DFT results

Calculations on Ti4Pt5Al (space group P4/mmm) with DFT-PBEsol yield a density ρ of 13.42 g/cm3, a mean nearest-neighbor separation of 2.716 Å, a lattice constant a of 2.792 Å, a c lattice constant of 18.95 Å and an average nearest-neighbor distance at the 8-coordinate Pt site of 2.737 Å.
With B3LYP, we obtain for orthorhombic AuYOS (space group Cmme, no. 67) (-1% isotropic strain within the (001) plane) a theoretical lowest direct bandgap of 1.632 eV.